Calculations on Hg3 Mg1 S2 Te2 [Pm] with HSE06 yield a calculated band gap of 0.42 eV.
Calculations on cubic Pt3Al with optB86b-vdW yield a volume of 14.8 Å³/atom.
With HSEsol, we obtain for Co1 V1 [Pm-3m] (remark: without LO-TO splitting) a highest zone-center phonon frequency of 263 cm-1.
Calculations on W2MoSi6 [C222] with MN12-SX yield a calculated smallest direct gap of 1.029 eV.
With PBEsol, we obtain for Ag1 Al4 Y1 [Immm] a formation energy of -0.21 eV/atom.
With PBEsol, we obtain for Ca2 Ge1 Se4 Sn1 [P2/m] (biaxially strained by -2.25% in the (001) plane, cell otherwise fixed) a lowest optical phonon at the zone centre (negative if imaginary) of 56.72 cm⁻¹.
Calculations on Pt1 Ta2 [I4/mmm] with HSE06 yield a density of states within about 0.2 eV of the Fermi level of 0.805 states/eV per atom and a mean Fermi velocity of 4.514 10⁵ m/s.
Calculations on Ru3As2 [P-3m1] (on the lattice of Ru3P2) with PBEsol yield a calculated band gap of 0.00 eV.
Calculations on Mo1 Pt2 W1 [P4/mmm] (using the WMoRh2 cell parameters) with r²SCAN yield a density of states within about 0.2 eV of the Fermi level of 0.889 states/eV per atom, a mean Fermi velocity of 3.863 10⁵ m/s, a Drude plasma energy (mean over directions) of 6.347 eV, a Drude plasma energy (in the basal plane) of 6.702 eV, a Drude plasma energy (along c) of 5.570 eV and a resistivity times mean free path, ρλ (mean over directions) of 7.295 10⁻¹⁶ Ω m².
Calculations on Nb1 Pt3 [I4/mmm] with optB88-vdW yield a formation energy of -0.66 eV/atom.
Calculations on Ag1 Ni1 P1 [P4/nmm] (using the MgNiP cell parameters) with r²SCAN yield a resistivity times mean free path, ρλ (along c) of 10.76 10⁻¹⁶ Ω m².
Calculations on B2 Ba2 Ca1 S2 Se4 [P-1] with r²SCAN yield a lowest optical phonon at the zone centre (negative if imaginary) of 43.38 cm⁻¹, a mean electronic relative permittivity of 4.914 and a long-wavelength refractive index (mean over directions) of 2.217.
Calculations on tetragonal silver indium selenide with HISS yield a calculated band gap of 1.42 eV. Measurements on it find a band gap of 1.24 eV (chalcopyrite, 300 K).
Calculations on K1 La1 Se1 Te1 [R3m] with TASK yield a hole mass (harmonic mean over directions) of 0.757 m_e.
Calculations on Ba2 S6 Ti1 Zr1 [Fm-3m] with PBEsol yield a formation energy of -1.80 eV/atom.
Calculations on Al1 O1 P1 Se2 Te1 [P1] with mBEEF yield a formation energy of -0.89 eV/atom.